Simulation summary

compound	space group	case	functional	remark	result
Cd1 Hg3 Mg4 S2 Se6	Cm, monoclinic	uniaxial ε_[010] = +2%, ε⊥ = 0	PBEsol	-	total energy per atom referenced to zero strain 2.258 meV/atom; stress along the uniaxial loading direction (positive for tension) 1.421 GPa
Al1 As8 Ga4 In3	Pm, monoclinic	(010) biaxial strain, ε∥ = +2%, ε⊥ = 0	OFR2	-	total energy per atom referenced to zero strain 7.935 meV/atom; mean in-plane stress σ∥ (positive = tensile) 2.806 GPa
Al1 In1 O3	R3c, rhombohedral	ε_biax = -3% in the (10-10) plane	r2SCAN	-	total energy per atom referenced to zero strain 20.34 meV/atom; mean in-plane stress σ∥ (positive = tensile) -10.97 GPa
triiron boride	Pnma, orthorhombic	ε_biax = +1% in the (010) plane	PET-OMat-S (machine-learned potential)	-	total energy per atom referenced to zero strain 1.868 meV/atom; mean in-plane stress σ∥ (positive = tensile) 3.049 GPa
hcp magnesium metal	-	ε_biax = +3% in the (0001) plane	TPSS	doubtful: the k-mesh, or the interpolation on it, may be too coarse	total energy per atom referenced to zero strain 9.443 meV/atom; mean in-plane stress σ∥ (positive = tensile) 2.345 GPa
Ge4 S3 Sn1 Te2	R3m, rhombohedral	ε_biax = +1.6% in the (0001) plane	LDA	-	total energy per atom referenced to zero strain 3.763 meV/atom; mean in-plane stress σ∥ (positive = tensile) 1.620 GPa
Mg4 O5 Sr1	C2/m, monoclinic	ε_biax = +3% in the (001) plane	rigid-ion Morse (force field)	-	total energy per atom referenced to zero strain 11.40 meV/atom; mean in-plane stress σ∥ (positive = tensile) 5.130 GPa
MgAu2Ga	Fm-3m	+0.8% biaxial strain in the (001) plane	mBEEF	doubtful: the k-mesh, or the interpolation on it, may be too coarse	total energy per atom referenced to zero strain 0.174 meV/atom; mean in-plane stress σ∥ (positive = tensile) 0.648 GPa
RaAs2O6	P-31m	+2.4% uniaxial strain along [1-100], other dimensions held	SOGGA	-	total energy per atom referenced to zero strain 5.395 meV/atom; stress along the uniaxial loading direction (positive for tension) 5.478 GPa
corundum-type Mg4Ta2O9	P-3c1, trigonal	ε_biax = -1.5% in the (0001) plane	r2SCAN	-	total energy per atom referenced to zero strain 6.013 meV/atom; mean in-plane stress σ∥ (positive = tensile) -5.861 GPa
Ca2 N3 P1 Sn1 Ti1	Pm, monoclinic	ε_biax = -1.2% in the (001) plane	r2SCAN	-	total energy per atom referenced to zero strain 3.176 meV/atom; mean in-plane stress σ∥ (positive = tensile) -2.693 GPa
Cr1 Hf2 N4 Ti1	Pmm2, orthorhombic	ε_biax = -1.6% in the (100) plane	SevenNet-l3i5 (machine-learned potential)	-	total energy per atom referenced to zero strain 6.394 meV/atom; mean in-plane stress σ∥ (positive = tensile) -6.124 GPa
Cu1 Pd5	Cmmm, orthorhombic	(001) biaxial strain, ε∥ = +1.5%, ε⊥ = 0	PET-OMAD-S (machine-learned potential)	-	total energy per atom referenced to zero strain 7.199 meV/atom; mean in-plane stress σ∥ (positive = tensile) 5.348 GPa
Al1 In3 P2 Sb2	Amm2, orthorhombic	uniaxial strain ε = +1% along [100]	PBEsol	-	total energy per atom referenced to zero strain 0.632 meV/atom; stress along the uniaxial loading direction (positive for tension) 0.688 GPa
Sb4 Te3	R-3m, rhombohedral	uniaxial strain ε = +1.2% along [0001]	rev-vdW-DF2	-	total energy per atom referenced to zero strain 0.430 meV/atom; stress along the uniaxial loading direction (positive for tension) 0.363 GPa
NiAs-type MgTe	P63/mmc	-1% uniaxial strain along [1-100]	MACE-MPA-0+D3(BJ) (machine-learned potential)	-	total energy per atom referenced to zero strain 0.521 meV/atom; stress along the uniaxial loading direction (positive for tension) -0.660 GPa
Hf2FeIr3	Cmmm	-0.75% uniaxial strain along [001]	SevenNet-l3i5 (machine-learned potential)	-	total energy per atom referenced to zero strain 0.395 meV/atom; stress along the uniaxial loading direction (positive for tension) -1.029 GPa
Co1 Ni1 Sb4 V2	P-3m1, trigonal	ε_biax = +0.75% in the (0001) plane	r2SCAN	-	total energy per atom referenced to zero strain 0.932 meV/atom; mean in-plane stress σ∥ (positive = tensile) 1.097 GPa
As1 Ga1 S1 Zn1	R3m, rhombohedral	ε_biax = -0.8% in the (0001) plane	r2SCAN	-	total energy per atom referenced to zero strain 1.442 meV/atom; mean in-plane stress σ∥ (positive = tensile) -1.375 GPa
Mg2Cd5STe6	Cm	+1% uniaxial strain along [010]	PET-OMAD-S (machine-learned potential)	-	total energy per atom referenced to zero strain 0.360 meV/atom; stress along the uniaxial loading direction (positive for tension) 0.360 GPa
nevskite (bismuth monoselenide)	-	under +4.5% shear between [11-20] and [0001]	GFN1-xTB (tight binding)	-	total energy per atom referenced to zero strain 5.015 meV/atom; tangential stress 1.215 GPa
Ag3 Al2 Sr1	P6/mmm, hexagonal	uniaxial strain ε = +3% along [0001]	PBEsol	doubtful	total energy per atom referenced to zero strain 6.019 meV/atom
C6 Si3 Ta2 Ti1	P3m1, trigonal	ε_biax = +1% in the (11-20) plane	HSEsol	-	total energy per atom referenced to zero strain 3.056 meV/atom; mean in-plane stress σ∥ (positive = tensile) 4.297 GPa
Hg5 Mg1 S2 Te4	P3m1, trigonal	ε_biax = -1.2% in the (0001) plane	r2SCAN	-	total energy per atom referenced to zero strain 2.232 meV/atom; mean in-plane stress σ∥ (positive = tensile) -0.923 GPa